DFT results

We ran HSE06 on a neutral N vacancy (site 2 of 2) in In6N2P3Sb in Pm (24-atom cell, from the pure elements) (remark: doubtful: it includes the strain energy of another functional's geometry) and found that its formation energy is 0.60 eV.
We ran r²SCAN on a neutral missing Cs atom (Va$_{Cs}$) (7-fold site) in monoclinic Cs$_2$NaVO$_4$ in P2$_1$/m, #11 (32-atom cell, from the pure elements) and found that its formation energy is 4.77 eV.
When a neutral missing In atom (VIn) in hexagonal IrZnIn$_2$ in P6$_3$/mmc, #194 (32-atom cell, from the pure elements) is calculated with r2SCAN+SOC (remark: doubtful: it includes the strain energy of another functional's geometry), the formation energy is -0.01 eV.
When a neutral Pt-on-Rh antisite defect (PtRh) in tetragonal Rh$_4$Pt in I4/m, #87 (30-atom cell, Pt-rich) is calculated with r²SCAN, the formation energy is -0.04 eV.
We ran LDA on a neutral native F interstitial (F$_{i}$) in orthorhombic Rb$_4$KF$_5$ in Immm, #71 (30-atom cell, from the pure elements) (remark: doubtful: it includes the strain energy of another functional's geometry) and found that its formation energy is -0.13 eV.
When a neutral missing Si atom (VSi) in tetragonal LuPd$_2$Si$_2$ in I4/mmm, #139 (25-atom cell, from the pure elements) is calculated with r²SCAN, the formation energy is 2.11 eV.
We ran r²SCAN on a neutral Hg-on-Ti antisite defect (HgTi) in monoclinic Ti$_2$HgBr$_4$ in C2/m, #12 (28-atom cell, from the pure elements) (remark: doubtful: it includes the strain energy of another functional's geometry) and found that its formation energy is 3.63 eV.
When a neutral missing Zn atom (VZn) in tetragonal CaZn$_4$Si$_3$ in P4/mmm, #123 (32-atom cell, from the pure elements) is calculated with PBEsol, the formation energy is 0.44 eV.
When a neutral Co-on-Ti antisite defect (CoTi) in tetragonal TiCrCo$_2$ in P4/mmm, #123 (32-atom cell, from the pure elements) is calculated with GAM (remark: doubtful: it includes the strain energy of another functional's geometry), the formation energy is 1.06 eV.
When a neutral In vacancy (site 3 of 4) in In4Ga2As3Sb3 in P1 (36-atom cell, from the pure elements) is calculated with PBEsol (remark: doubtful), the formation energy is 2.65 eV.
We ran r²SCAN on a neutral Fe-on-Ni antisite defect (FeNi) (site 4 of 5) in orthorhombic Fe$_3$PtNi$_{12}$ in Pmmm, #47 (32-atom cell, from the pure elements) and found that its formation energy is -0.12 eV.
We ran r²SCAN on a neutral Ge-on-Mg antisite in Mg3CuAl3Ge2 in P31m (27-atom cell, from the pure elements) and found that its formation energy is 1.30 eV.
When a neutral Nb-on-Zr antisite in ZrNb2N3 in P-6m2 (48-atom cell, from the pure elements) is calculated with HSE06 (remark: doubtful: it includes the strain energy of another functional's geometry), the formation energy is 1.06 eV.
We ran r²SCAN on a neutral Ga vacancy (4-fold site) in ZnGa5O8 in I-4m2 (28-atom cell, from the pure elements) and found that its formation energy is 1.46 eV.
We ran PET-OMat-S (machine-learned potential) on a neutral native Se interstitial (Se$_{i}$) in triclinic Pt$_4$SSe$_5$Te$_2$ in P1, #1 (24-atom cell, from the pure elements) (remark: doubtful: it includes the strain energy of another functional's geometry) and found that its formation energy is 2.32 eV.
When a neutral native Zn interstitial (Zn$_{i}$) in orthorhombic Ba$_3$Zn$_4$Si$_4$ in Immm, #71 (33-atom cell, from the pure elements) is calculated with PBEsol, the formation energy is 1.09 eV.
We ran HSE06 on a neutral missing Al atom (VAl) (site 3 of 4) in monoclinic Al$_4$PAs$_3$ in Pm, #6 (32-atom cell, from the pure elements) and found that its formation energy is 4.99 eV.
When a neutral missing Zr atom (VZr) in a sheet of HfZrS$_2$Te$_2$ (36-atom cell, from the pure elements) is calculated with HSE06 (remark: doubtful: it includes the strain energy of another functional's geometry), the formation energy is 7.16 eV.
When a neutral C interstitial defect (C$_{i}$) in hexagonal Hf$_4$SiN$_3$ in P6$_3$/mmc, #194 (48-atom cell, from the pure elements) is calculated with WC (remark: doubtful: it includes the strain energy of another functional's geometry), the formation energy is 0.18 eV.
When a neutral missing O atom (VO) (next to 3 Mg and 1 Ti) in monoclinic Mg$_4$TiSiO$_8$ in C2/m, #12 (28-atom cell, from the pure elements) is calculated with SevenNet-0 (machine-learned potential), the formation energy is 6.01 eV.
We ran r2SCAN+SOC on a neutral N interstitial defect (N$_{i}$) in rhombohedral W$_5$Mo$_3$ in R32, #155 (32-atom cell, W-rich) (remark: doubtful: it includes the strain energy of another functional's geometry) and found that its formation energy is 0.39 eV.
When a neutral Ti vacancy in VTiTaC3 in P3m1 (24-atom cell, from the pure elements) is calculated with LDA (remark: doubtful: it includes the strain energy of another functional's geometry), the formation energy is 7.33 eV.
We ran HSE06 on a neutral missing N atom (VN) (site 3 of 4) in orthorhombic InAlN$_2$ in Pmn2$_1$, #31 (32-atom cell, from the pure elements) and found that its formation energy is 4.42 eV.
We ran MACE-MPA-0+D3(BJ) (machine-learned potential) on a neutral Ag-on-Bi antisite defect (AgBi) (site 1 of 2) in monoclinic LiAgBi$_2$Se$_4$ in P2/m, #10 (32-atom cell, from the pure elements) and found that its formation energy is 1.15 eV.
When a neutral missing O atom (VO) in monoclinic Sr$_6$Sn$_2$O in P2$_1$/c, #14 (36-atom cell, from the pure elements) is calculated with TM (remark: doubtful: it includes the strain energy of another functional's geometry), the formation energy is 6.16 eV.
We ran PBEsol on a neutral missing O atom (VO) (next to 1 Mo) in orthorhombic MoO$_3$ (molybdic anhydride) in Pnna, #52 (32-atom cell, Mo-rich) and found that its formation energy is 0.67 eV.
We ran LDA on a neutral missing Y atom (VY) (next to 3 Ge, 2 Se and 1 Te) in monoclinic Y$_6$Ge$_3$Se$_2$Te in C2/m, #12 (36-atom cell, from the pure elements) (remark: doubtful: it includes the strain energy of another functional's geometry) and found that its formation energy is 4.86 eV.
When a neutral missing Ge atom (VGe) (next to 6 Pd, 2 Ti and 1 W) in orthorhombic Ti$_2$WPd$_3$Ge$_3$ in Amm2, #38 (36-atom cell, from the pure elements) is calculated with HSE06 (remark: doubtful: it includes the strain energy of another functional's geometry), the formation energy is 1.59 eV.
We ran TM on a neutral missing S atom (VS) in rhombohedral TlYbS$_2$ in R$\bar{3}$m, #166 (28-atom cell, from the pure elements) (remark: doubtful: it includes the strain energy of another functional's geometry) and found that its formation energy is 0.98 eV.
We ran BEEF-vdW on a neutral missing Y atom (VY) (16-fold site) in triclinic Y$_3$RhSi$_3$ in P$\bar{1}$, #2 (28-atom cell, from the pure elements) (remark: doubtful: it includes the strain energy of another functional's geometry) and found that its formation energy is 3.67 eV.
We ran BEEF-vdW on a neutral missing Te atom (VTe) (site 2 of 6) in trigonal CdHgTe$_2$ in P3m1, #156 (36-atom cell, from the pure elements) (remark: doubtful: it includes the strain energy of another functional's geometry) and found that its formation energy is 1.89 eV.
When a neutral missing Ag atom (VAg) in cubic BaAgAlH$_6$ in F$\bar{4}$3m, #216 (36-atom cell, from the pure elements) is calculated with r²SCAN (remark: doubtful: it includes the strain energy of another functional's geometry), the formation energy is -0.07 eV.